bulk GaSb (F-43m) in which 3.12% of the gallium sites are occupied by thallium (impurity density 5.5×10²⁰ cm⁻³) (periodic array of neutral dopants, at the undoped r2SCAN+rVV10 lattice, no spin-orbit coupling) was studied in LAK on r2SCAN geometries (remark: not checked against measurements), where its L-valley energy relative to the conduction band minimum in the undoped host equals 0.126 eV, its doping shift ΔEL − ΔEc of the CB valley at L relative to the band edge equals -0.001 eV, its undoped-host conduction valley offset from the CBM at 0.81 along Γ→X equals 0.455 eV and its change in E_valley − Ec on doping for the conduction valley at k = 0.81 ΓX equals 0.003 eV. The reaction Zn(C2H5)2(g) → ZnC2H5* + C2H5* (dissociative adsorption) at two atoms of one trimer (bare As and bare As) on bare (111)B face of GaAs reconstructed with 2×2 periodicity (1.66 nm² cell) was studied in transition-state theory on RPBE//r2SCAN+rVV10 (remark: r2SCAN+rVV10 missed its lab check on barriers), where its log₁₀ of the rate of crossing the barrier from the gas, per free site, in s⁻¹, at p = 1 Torr and T = 400 °C equals -11.8, its log₁₀ of the rate of crossing the barrier from the gas, per free site, in s⁻¹, at p = 1 Torr and T = 550 °C equals -9.6 and its log₁₀ of the rate of crossing the barrier from the gas, per free site, in s⁻¹, at p = 1 Torr and T = 700 °C equals -8.0. A Co atom (in C6H5CoO; bonded to 6 C, and to 3 Ti of the surface) of the adsorbed product of the step CoCp(CO)2 → Co(C5H5)(CO)* + CO* on adsorbate-free Ti(0001) (coverage 0.84 per nm²) was studied in r2SCAN ΔSCF on r2SCAN+rVV10 geometries (remark: not checked against measurements; the product may have lower forms; less sure for a transition metal in a compound), where its core-level Co 2p3/2 binding-energy shift (relative to Co bonded to 7 C in gaseous CoCp(CO)2, after adding the adsorbate-free surface's work function) equals -3.29 eV, its initial-state part of the Co 2p3/2 shift (relative to Co bonded to 7 C in gaseous CoCp(CO)2, after adding the adsorbate-free surface's work function) equals -0.07 eV and its final-state (screening) part of the Co 2p3/2 shift (relative to Co bonded to 7 C in gaseous CoCp(CO)2, after adding the adsorbate-free surface's work function) equals -3.22 eV. Y at the Hf position neighboring S at the O position (Y_{Hf}–S_{O}) in monoclinic HfO₂ (space group P2₁/c) (charge -1, on the O site with 3 Hf at 2.04 to 2.14 Å, atom: Y with 6 O at 2.16 to 2.36 Å and 1 S at 2.67 Å, part of the defect) was studied in PBEsol ΔSCF on r2SCAN geometries (remark: such values missed their lab check, which had only other elements), where its Y 3d binding energy minus that of yttrium substituting for hafnium in charge state -1 equals 0.06 eV.